First-principles data

Calculations on the (31-2) surface of Ti2V3C5 (C2/m) with r²SCAN yield a WF of 4.0 eV.